Computed values

formula	space group	theory	density of states at the Fermi level [per eV per atom]
Cu3Au8Ga2	P2/m	r2SCAN	0.36